Calculated properties

orthorhombic HfNiZr [Ima2] was studied in DFT (r2SCAN), where its interband contribution to ε$_2$ at 0.5 eV equals 138, its interband contribution to ε$_2$ at 0.75 eV equals 91, its interband contribution to ε$_2$ at 1 eV equals 58, its interband contribution to ε$_2$ at 1.25 eV equals 45, its interband contribution to ε$_2$ at 1.5 eV equals 31 and its interband contribution to ε$_2$ at 2 eV equals 22.
Within DFT (r2SCAN), tetragonal Mn$_2$ScSn$_2$ [I4/mmm] is found to have an interband contribution to ε$_2$ at 3 eV of 12 and an interband contribution to ε$_2$ at 5 eV of 11.